Computed values

crystal  space group  method  remark  bulk over shear modulus  longitudinal sound speed [km/s]  transverse sound speed [km/s]  mean sound speed [km/s]  Debye temperature [K]  minimum lattice thermal conductivity [W/(m K)]
CaBi₂O(BO₃)₂  Pnma  r²SCAN+rVV10  -  1.82  4.03  2.27  2.53  324  0.88
CaHf₂Pd₃  P4/mmm  r2SCAN  metallic, and in good metals electrons carry most of the heat  2.89  3.85  1.87  2.11  232  0.58
Ti₃NSe  Cmcm  r2SCAN  metallic, and in good metals electrons carry most of the heat  1.91  6.87  3.82  4.25  533  1.4
Mg5Au4Ga  P4/mmm  r2SCAN  metallic, and in good metals electrons carry most of the heat  2.68  3.65  1.82  2.05  234  0.60